| Formula | Case | Method | Remark | Volume per formula unit [Å³] | Largest deviation of a cell angle from 90° [degrees] |
|---|---|---|---|---|---|
| TiO2:Y (rutile, 2 Y_Ti + 1 V_O in 8 f.u.) | fully strained (110) epilayer on IrO2, lowest-energy configuration sampled, SG P1, axes as in ideal rutile, a ≤ b | DFT (LDA) | not checked against measurements; the rutile cell may be better seen as another phase, as it has trigonal-prismatic sites; the rutile cell is partly reconstructed; for one orientation of the dopants | 32.47 | 9.0 |